Computed values

Compound	Symmetry	Method	Result
Fe2PoBr8	C2/m, no. 12	r2SCAN+U+rVV10	energy offset ΔE to the next same-spin valence band 0.21 eV
Rb4AgCl6	P4/mnc	r2SCAN+rVV10	energy offset ΔE to the next same-spin valence band 0.13 eV
CoMg14CuO16	Pmmm, no. 47	r2SCAN+U	energy offset ΔE to the next same-spin valence band 0.65 eV
GdYO2Br2	P4mm	r2SCAN+rVV10	energy offset ΔE to the next same-spin valence band 0.05 eV
C6H4CoN4O2	P212121, no. 19	r2SCAN+rVV10	energy offset ΔE to the next same-spin valence band 0.03 eV
Ti3Cu3La3Sr6O20	Cm, no. 8	r²SCAN	energy offset ΔE to the next same-spin valence band 0.10 eV
WMnO4	C2/c, no. 15	r2SCAN+U+rVV10	energy offset ΔE to the next same-spin valence band 0.12 eV
Cu2LiK3F9	P-3m1, no. 164	r²SCAN	energy offset ΔE to the next same-spin valence band 0.91 eV
MgV4O10	P-1	r2SCAN+U	energy offset ΔE to the next same-spin valence band 0.08 eV
BaCu2F8	P-1	r²SCAN	energy offset ΔE to the next same-spin valence band 0.02 eV; separation of the valence-band edges of the two spin channels 0.08 eV
Co2CaTlCl8	P-1, no. 2	r2SCAN+U+rVV10	energy offset ΔE to the next same-spin valence band 0.12 eV
Ti2O3	Cm, no. 8	r2SCAN+U	energy offset ΔE to the next same-spin valence band 0.07 eV
CeSeCl	P21/c, no. 14	r2SCAN+rVV10	energy offset ΔE to the next same-spin valence band 0.00 eV; separation of the valence-band edges of the two spin channels 1.08 eV
ReCrSrO6	P312, no. 149	r2SCAN+U	energy offset ΔE to the next same-spin valence band 0.01 eV
Mo2Cs3Br9	P63/mmc, no. 194	r2SCAN+U+rVV10	energy offset ΔE to the next same-spin valence band 0.00 eV
Mo2VS4	C2/c, no. 15	r²SCAN	energy offset ΔE to the next same-spin valence band 0.01 eV